amorphous In-Ga-Zn-O (In:Ga:Zn = 1:1:2), H atom (neighbours Zn at 1.76 Å (which has 3 O), In at 2.02 Å (5 O), In at 2.37 Å (5 O); nearest O at 2.66 and 2.77 Å) at an O vacancy holding two H (charge +2; as one H on metal and a hydroxyl; the missing O was bonded to 2 In and 2 Zn; nearest metals Zn at 1.9 Å, In at 2.2 Å, In at 2.5 Å, Zn at 2.6 Å and Ga at 3.3 Å) by LAK on r2SCAN geometries (remark: such values missed their lab check, which had only other elements; a learned potential made the glass) => ²H NMR quadrupolar coupling parameter C_Q 0.040 MHz, asymmetry parameter of the nuclear quadrupole interaction 0.17
In-Ga-O in the amorphous phase (In:Ga at. ratio 1:2), H atom (neighbours In at 1.81 Å (which has 4 O), In at 1.86 Å (5 O); nearest O at 2.28 and 2.51 Å) at interstitial H (charge -1; as H on metal; nearest metals In at 1.8 Å, In at 1.9 Å, Ga at 2.6 Å, Ga at 3.0 Å and Ga at 3.1 Å) by LAK on r2SCAN geometries (remark: such values missed their lab check, which had only other elements; a learned potential made the glass; usually not the lowest form at this charge; includes a lasting rearrangement of the glass) => ²H NMR quadrupolar coupling parameter C_Q 0.071 MHz, asymmetry parameter of the nuclear quadrupole interaction 0.21
amorphous Ga-Zn oxide (Ga:Zn = 2:1), H atom (neighbours Zn at 1.65 Å (which has 3 O), Ga at 1.69 Å (4 O); nearest O at 2.44 and 2.52 Å) at interstitial H (charge -1; as H on metal; nearest metals Zn at 1.7 Å, Ga at 1.7 Å, Ga at 2.8 Å, Ga at 3.0 Å and Ga at 3.4 Å) by LAK on r2SCAN geometries (remark: such values missed their lab check, which had only other elements; a learned potential made the glass; usually not the lowest form at this charge) => ²H NMR quadrupolar coupling parameter C_Q 0.063 MHz, asymmetry parameter of the nuclear quadrupole interaction 0.46
amorphous In-Ga-Zn-O (In:Ga:Zn = 3:2:1), H atom (of a hydroxyl; nearest O at 0.996 and 1.68 Å; its O has Ga at 2.02 Å (which has 5 O), In at 2.16 Å (5 O), In at 2.27 Å (6 O)) at an O vacancy holding two H (charge +2; as one H on metal and a hydroxyl; the missing O was bonded to 2 In, 1 Ga and 1 Zn; nearest metals Zn at 1.8 Å, Ga at 1.9 Å, In at 2.8 Å, In at 2.8 Å and In at 3.2 Å) by LAK on r2SCAN geometries (remark: such values missed their lab check, which had only other elements; a learned potential made the glass) => ²H NMR quadrupolar coupling parameter C_Q 0.196 MHz, asymmetry parameter of the nuclear quadrupole interaction 0.06
amorphous In-Ga-Zn-O (In:Ga:Zn = 1:3:6), H atom (neighbours Zn at 1.62 Å (which has 3 O), Zn at 1.73 Å (3 O); nearest O at 2.59 and 2.76 Å) at an O vacancy holding one H (charge -1; as H on metal; the missing O was bonded to 1 Ga and 3 Zn; nearest metals Zn at 1.9 Å, Zn at 2.0 Å, Ga at 2.1 Å, Zn at 2.7 Å and Ga at 2.8 Å) by HSE06 on r2SCAN geometries (remark: such values missed their lab check, which had only other elements; a learned potential made the glass; metals trap two of the electrons, and in HSE06 such forms are almost never as stable as charge +1) => ²H NMR quadrupolar coupling parameter C_Q 0.053 MHz, asymmetry parameter of the nuclear quadrupole interaction 0.76
amorphous InGaZnO4, H atom (neighbours Zn at 1.62 Å (which has 4 O), Zn at 1.70 Å (2 O); nearest O at 2.63 and 2.67 Å) at an O vacancy with one H 2.1 Å away (charge -1; as H on metal; the missing O was bonded to 1 Ga and 2 Zn; the metals nearest to the vacant site are Zn at 1.4 Å, Ga at 1.6 Å, Zn at 2.8 Å, Zn at 3.4 Å and Zn at 3.6 Å) by HSE06 on r2SCAN geometries (remark: such values missed their lab check, which had only other elements; a learned potential made the glass; metals trap two of the electrons, and in HSE06 such forms are almost never as stable as charge +1) => ²H NMR quadrupolar coupling parameter C_Q 0.081 MHz, asymmetry parameter of the nuclear quadrupole interaction 0.21
In-Zn-O in the amorphous phase (In:Zn at. ratio 5:1), H atom (neighbours In at 2.02 Å (which has 5 O), In at 2.13 Å (4 O), In at 2.40 Å (5 O); nearest O at 2.56 and 2.69 Å) at an O vacancy holding one H (charge +1; as H on metal; the missing O was bonded to 4 In; nearest metals In at 2.1 Å, In at 2.2 Å, In at 2.2 Å, In at 2.4 Å and In at 3.8 Å) by DFT (r2SCAN) (remark: such values missed their lab check, which had only other elements; a learned potential made the glass; includes a lasting rearrangement of the glass) => ²H NMR quadrupolar coupling parameter C_Q 0.034 MHz, asymmetry parameter of the nuclear quadrupole interaction 0.08
amorphous In-Ga oxide (In:Ga = 1:5), H atom (neighbours Ga at 1.55 Å (which has 3 O); nearest O at 2.79 and 2.81 Å) at an O vacancy holding one H (charge +1; as H on metal; the missing O was bonded to 3 Ga; nearest metals Ga at 1.9 Å, Ga at 2.1 Å, Ga at 2.4 Å, Ga at 3.4 Å and Ga at 3.6 Å) by LAK on r2SCAN geometries (remark: such values missed their lab check, which had only other elements; a learned potential made the glass; includes a lasting rearrangement of the glass) => ²H NMR quadrupolar coupling parameter C_Q 0.087 MHz, asymmetry parameter of the nuclear quadrupole interaction 0.04
In-Zn-O in the amorphous phase (In:Zn at. ratio 2:1), H atom (neighbours In at 1.88 Å (which has 5 O), In at 2.11 Å (5 O); nearest O at 2.73 and 2.87 Å) at an O vacancy holding one H (charge +1; as H on metal; the missing O was bonded to 3 In and 1 Zn; nearest metals In at 2.1 Å, In at 2.2 Å, In at 2.5 Å, Zn at 2.7 Å and In at 3.6 Å) by DFT (r2SCAN) (remark: such values missed their lab check, which had only other elements; a learned potential made the glass; includes a lasting rearrangement of the glass) => ²H NMR quadrupolar coupling parameter C_Q 0.048 MHz, asymmetry parameter of the nuclear quadrupole interaction 0.05
amorphous In-Ga-Zn oxide (In:Ga:Zn = 2:1:2), H atom (neighbours In at 1.80 Å (which has 5 O), In at 1.96 Å (5 O); nearest O at 2.47 and 2.48 Å) at an O vacancy with one H 3.5 Å away (charge -1; as H on metal; the missing O was bonded to 2 In and 1 Zn; the metals nearest to the vacant site are In at 1.6 Å, Zn at 1.7 Å, Zn at 1.8 Å, In at 3.6 Å and Zn at 4.0 Å) by LAK on r2SCAN geometries (remark: such values missed their lab check, which had only other elements; a learned potential made the glass; metals trap two of the electrons, and in HSE06 such forms are almost never as stable as charge +1) => ²H NMR quadrupolar coupling parameter C_Q 0.079 MHz, asymmetry parameter of the nuclear quadrupole interaction 0.02
amorphous In-Ga-Zn-O (In:Ga:Zn = 2:3:1), H atom (neighbours Ga at 1.53 Å (which has 3 O); nearest O at 2.59 and 2.81 Å) at an O vacancy with one H 2.5 Å away (charge -1; as H on metal; the missing O was bonded to 2 Ga and 1 Zn; the metals nearest to the vacant site are Ga at 1.4 Å, Zn at 1.6 Å, Ga at 2.9 Å, Ga at 3.4 Å and Zn at 3.4 Å) by HSE06 on r2SCAN geometries (remark: such values missed their lab check, which had only other elements; a learned potential made the glass; metals trap two of the electrons, and in HSE06 such forms are almost never as stable as charge +1) => ²H NMR quadrupolar coupling parameter C_Q 0.083 MHz, asymmetry parameter of the nuclear quadrupole interaction 0.05
Ga-Zn-O in the amorphous phase (Ga:Zn at. ratio 1:1), H atom (neighbours Ga at 1.60 Å (which has 3 O), Zn at 1.77 Å (3 O); nearest O at 2.78 and 2.79 Å) at an O vacancy holding two H (charge +2; as one H on metal and a hydroxyl; the missing O was bonded to 2 Ga and 1 Zn; nearest metals Ga at 1.5 Å, Zn at 2.4 Å, Ga at 2.5 Å, Zn at 3.1 Å and Zn at 3.3 Å) by HSE06 on r2SCAN geometries (remark: such values missed their lab check, which had only other elements; a learned potential made the glass) => ²H NMR quadrupolar coupling parameter C_Q 0.079 MHz, asymmetry parameter of the nuclear quadrupole interaction 0.30
Ga-Zn-O in the amorphous phase (Ga:Zn at. ratio 1:5), H atom (neighbours Zn at 1.64 Å (which has 3 O), Zn at 1.79 Å (3 O); nearest O at 2.49 and 2.67 Å) at an O vacancy holding one H (charge +1; as H on metal; the missing O was bonded to 5 Zn; nearest metals Zn at 1.9 Å, Zn at 2.3 Å, Zn at 2.3 Å, Zn at 2.4 Å and Zn at 2.7 Å) by HSE06 on r2SCAN geometries (remark: such values missed their lab check, which had only other elements; a learned potential made the glass) => ²H NMR quadrupolar coupling parameter C_Q 0.053 MHz, asymmetry parameter of the nuclear quadrupole interaction 0.56
amorphous In-Ga-Zn oxide (In:Ga:Zn = 10:1:1), H atom (neighbours Ga at 1.64 Å (which has 3 O), Zn at 1.87 Å (4 O); nearest O at 2.70 and 2.71 Å) at an O vacancy holding two H (charge +2; as one H on metal and a hydroxyl; the missing O was bonded to 2 Ga and 1 Zn; nearest metals Ga at 1.8 Å, Zn at 1.9 Å, Ga at 2.8 Å, Ga at 3.2 Å and In at 3.5 Å) by HSE06 on r2SCAN geometries (remark: such values missed their lab check, which had only other elements; a learned potential made the glass) => ²H NMR quadrupolar coupling parameter C_Q 0.066 MHz, asymmetry parameter of the nuclear quadrupole interaction 0.23
amorphous In-Zn oxide (In:Zn = 1:5), H atom (of a hydroxyl; nearest O at 0.999 and 1.61 Å; its O has Zn at 1.99 Å (which has 4 O), Zn at 2.04 Å (4 O), Zn at 2.07 Å (5 O)) at interstitial H (charge +1; as a hydroxyl; nearest metals Zn at 2.3 Å, Zn at 2.4 Å, Zn at 2.6 Å, Zn at 2.7 Å and Zn at 2.8 Å) by DFT (r2SCAN) (remark: such values missed their lab check, which had only other elements; a learned potential made the glass; includes a lasting rearrangement of the glass) => ²H NMR quadrupolar coupling parameter C_Q 0.190 MHz, asymmetry parameter of the nuclear quadrupole interaction 0.03
amorphous In-Ga-Zn oxide (In:Ga:Zn = 2:1:1), H atom (neighbours In at 1.81 Å (which has 4 O), In at 1.94 Å (5 O); nearest O at 2.61 and 2.69 Å) at an O vacancy holding one H (charge +1; as H on metal; the missing O was bonded to 3 In; nearest metals In at 1.9 Å, In at 2.1 Å, In at 2.3 Å, In at 3.1 Å and Ga at 3.3 Å) by HSE06 on r2SCAN geometries (remark: such values missed their lab check, which had only other elements; a learned potential made the glass) => ²H NMR quadrupolar coupling parameter C_Q 0.060 MHz, asymmetry parameter of the nuclear quadrupole interaction 0.30